DFT results

Ge3MoY in No. 194 by r2SCAN -> mean imaginary part of the interband dielectric function from 800 to 2500 nm 29
Sc2ZrZn2 in P4/mbm by r2SCAN -> Vzz(Sc) -1.44 ×10²¹ V/m², EFG asymmetry parameter η at the Sc site 0.24, magnitude of CQ(Sc) 7.68 MHz, highest zero-field quadrupole resonance frequency of the Sc nuclei 1.64 MHz, Vzz(Zr) 8.17 ×10²¹ V/m², EFG asymmetry parameter η at the Zr site 0.00
As4K6Tc in No. 186 by r2SCAN+rVV10 -> volume per atom 33 Å^3/atom
BiNpO6Sr in No. 163 by r2SCAN shifted to the HSE06 gap + SOC -> static refractive index n(0) 2.17, optical permittivity ε_opt 4.71, n at 589 nm 2.29, birefringence in the long-wavelength limit 0.291, Δn at 589 nm 0.362, lowest photon energy with direct absorption coefficient α_dir ≥ 1 μm⁻¹ 2.66 eV